Task: estimate the r²SCAN result for Sc2RhAs2 in P6_3/mmc.
Answer: absorptive part of the interband relative permittivity at 0.5 eV 18, absorptive part of the interband relative permittivity at 0.75 eV 15, absorptive part of the interband relative permittivity at 1 eV 17, absorptive part of the interband relative permittivity at 1.25 eV 12, absorptive part of the interband relative permittivity at 1.5 eV 9.9 and absorptive part of the interband relative permittivity at 2 eV 13